Simulation summary

A (110)-oriented surface of monoclinic Sc3In2Te6 (C2/m) (11.9 Å film) was studied in DFT-HSE06, where its calculated bandgap equals 0.27 eV.